Q: What does r2SCAN+rVV10 give for Sn₃S₄ (R-3m)?
A: The average atomic basin volume of tin from Bader analysis is 19.2 Å3 and the average atomic basin volume of sulfur from Bader analysis is 26.7 Å3.

Task: estimate the r2SCAN+rVV10 result for InCr₂V₂Te₈ (Imm2).
Answer: average atomic basin volume of indium from Bader analysis 23.6 Å3, average atomic basin volume of chromium from Bader analysis 12.4 Å3, average atomic basin volume of vanadium from Bader analysis 12.1 Å3 and average atomic basin volume of tellurium from Bader analysis 36.0 Å3

Q: What does r2SCAN+rVV10 give for Hg₂TeS (I-42d)?
A: The average atomic basin volume of mercury from Bader analysis is 27.4 Å3, the average atomic basin volume of tellurium from Bader analysis is 38.1 Å3 and the average atomic basin volume of sulfur from Bader analysis is 26.5 Å3.

Task: estimate the r2SCAN+U result for NaPu₂Br₆ (R3).
Answer: average atomic basin volume of sodium from Bader analysis 10.0 Å3, average atomic basin volume of plutonium from Bader analysis 23.5 Å3 and average atomic basin volume of bromine from Bader analysis 43.1 Å3

Q: What does r2SCAN give for RhVO₄ (Cmcm)?
A: The average atomic basin volume of rhodium from Bader analysis is 11.6 Å3, the average atomic basin volume of vanadium from Bader analysis is 7.9 Å3 and the average atomic basin volume of oxygen from Bader analysis is 13.2 Å3.

Q: What does r2SCAN give for Ba6Rh2Te (P-31m)?
A: The average atomic basin volume of barium from Bader analysis is 43.1 Å3, the average atomic basin volume of rhodium from Bader analysis is 48.9 Å3 and the average atomic basin volume of tellurium from Bader analysis is 63.0 Å3.

Q: What does r2SCAN+rVV10 give for CH7N5O3 (P-1)?
A: The average atomic basin volume of carbon from Bader analysis is 4.1 Å3, the average atomic basin volume of hydrogen from Bader analysis is 2.9 Å3, the average atomic basin volume of oxygen from Bader analysis is 15.4 Å3 and the average atomic basin volume of nitrogen from Bader analysis is 12.6 Å3.

Task: estimate the r2SCAN result for LaRhPtIn (P-3m1).
Answer: average atomic basin volume of lanthanum from Bader analysis 20.9 Å3, average atomic basin volume of rhodium from Bader analysis 21.2 Å3, average atomic basin volume of platinum from Bader analysis 24.3 Å3 and average atomic basin volume of indium from Bader analysis 19.5 Å3

Q: What does r2SCAN+U give for CaCoFeF₆ (P4₂nm)?
A: The average atomic basin volume of calcium from Bader analysis is 11.6 Å3, the average atomic basin volume of cobalt from Bader analysis is 9.5 Å3, the average atomic basin volume of iron from Bader analysis is 10.0 Å3 and the average atomic basin volume of fluorine from Bader analysis is 14.6 Å3.

Q: What does r2SCAN give for Er₂RuIn (P4/mmm)?
A: The average atomic basin volume of erbium from Bader analysis is 16.5 Å3, the average atomic basin volume of ruthenium from Bader analysis is 25.8 Å3 and the average atomic basin volume of indium from Bader analysis is 30.3 Å3.

Q: What does r2SCAN+U give for Li₂FeO₃ (C2/m)?
A: The average atomic basin volume of lithium from Bader analysis is 2.9 Å3, the average atomic basin volume of iron from Bader analysis is 6.8 Å3 and the average atomic basin volume of oxygen from Bader analysis is 13.0 Å3.

Task: estimate the r2SCAN+U result for Rb₃NpF₆ (P2₁/c).
Answer: average atomic basin volume of rubidium from Bader analysis 27.0 Å3, average atomic basin volume of neptunium from Bader analysis 19.9 Å3 and average atomic basin volume of fluorine from Bader analysis 19.1 Å3

Q: What does r2SCAN+U give for LiCrO₂ (Fd-3m)?
A: The average atomic basin volume of lithium from Bader analysis is 2.9 Å3, the average atomic basin volume of chromium from Bader analysis is 7.5 Å3 and the average atomic basin volume of oxygen from Bader analysis is 12.2 Å3.

Task: estimate the r2SCAN+U result for Ca₂MgFeO₆ (C2/m).
Answer: average atomic basin volume of calcium from Bader analysis 11.6 Å3, average atomic basin volume of magnesium from Bader analysis 4.2 Å3, average atomic basin volume of iron from Bader analysis 5.9 Å3 and average atomic basin volume of oxygen from Bader analysis 12.6 Å3

Task: estimate the r2SCAN result for HoFe2Ge2 (I4/mmm).
Answer: average atomic basin volume of holmium from Bader analysis 15.9 Å3, average atomic basin volume of iron from Bader analysis 13.5 Å3 and average atomic basin volume of germanium from Bader analysis 19.8 Å3

Q: What does r2SCAN give for Zr₂Cu₃Ga₄ (Cmce)?
A: The average atomic basin volume of zirconium from Bader analysis is 15.4 Å3, the average atomic basin volume of copper from Bader analysis is 14.4 Å3 and the average atomic basin volume of gallium from Bader analysis is 16.2 Å3.

Q: What does r2SCAN give for Tl2U3O8(TeO3)2 (P-1)?
A: The average atomic basin volume of thallium from Bader analysis is 30.3 Å3, the average atomic basin volume of uranium from Bader analysis is 14.5 Å3, the average atomic basin volume of tellurium from Bader analysis is 21.5 Å3 and the average atomic basin volume of oxygen from Bader analysis is 16.0 Å3.

Q: What does r2SCAN+rVV10 give for K₂BaHgAs₂ (Pmc2₁)?
A: The average atomic basin volume of potassium from Bader analysis is 23.2 Å3, the average atomic basin volume of barium from Bader analysis is 28.2 Å3, the average atomic basin volume of mercury from Bader analysis is 30.2 Å3 and the average atomic basin volume of arsenic from Bader analysis is 40.6 Å3.

Q: What does r2SCAN give for kappa-phase Zr₉Mo₄B?
A: The average atomic basin volume of zirconium from Bader analysis is 18.5 Å3, the average atomic basin volume of molybdenum from Bader analysis is 22.7 Å3 and the average atomic basin volume of boron from Bader analysis is 19.3 Å3.

Task: estimate the r2SCAN result for Ba₂CrH₆ (Fm-3m).
Answer: average atomic basin volume of barium from Bader analysis 26.8 Å3, average atomic basin volume of chromium from Bader analysis 11.2 Å3 and average atomic basin volume of hydrogen from Bader analysis 11.0 Å3

Q: What does r2SCAN give for Ca₂ScPd₅Zn₂ (P4/mbm)?
A: The average atomic basin volume of calcium from Bader analysis is 13.1 Å3, the average atomic basin volume of scandium from Bader analysis is 11.2 Å3, the average atomic basin volume of palladium from Bader analysis is 23.2 Å3 and the average atomic basin volume of zinc from Bader analysis is 13.2 Å3.

Task: estimate the r2SCAN+U+rVV10 result for Cs₃NaCr₂Br₉ (P-3m1).
Answer: average atomic basin volume of cesium from Bader analysis 36.7 Å3, average atomic basin volume of sodium from Bader analysis 8.9 Å3, average atomic basin volume of chromium from Bader analysis 11.2 Å3 and average atomic basin volume of bromine from Bader analysis 35.6 Å3

Task: estimate the r2SCAN result for La₂FeZnC (P4/mmm).
Answer: average atomic basin volume of lanthanum from Bader analysis 23.5 Å3, average atomic basin volume of iron from Bader analysis 18.6 Å3, average atomic basin volume of zinc from Bader analysis 27.7 Å3 and average atomic basin volume of carbon from Bader analysis 14.5 Å3

Task: estimate the r2SCAN result for Zr₅Ir₆Zn (Immm).
Answer: average atomic basin volume of zirconium from Bader analysis 12.3 Å3, average atomic basin volume of iridium from Bader analysis 21.9 Å3 and average atomic basin volume of zinc from Bader analysis 11.8 Å3